First-principles data

an extra C atom in amorphous Ru80P20, in one cell, at the most stable site, with nearby atoms Ru 2.06, Ru 2.07, Ru 2.07, Ru 2.11, Ru 2.19, Ru 2.20 Å away
functional: r2SCAN meta-GGA
remark: a learned potential made the glass
vibrational frequency of C in the fixed host (lowest of three modes): 434 cm⁻¹
vibrational frequency of C in the fixed host (middle of three modes): 513 cm⁻¹
vibrational frequency of C in the fixed host (highest of three modes): 553 cm⁻¹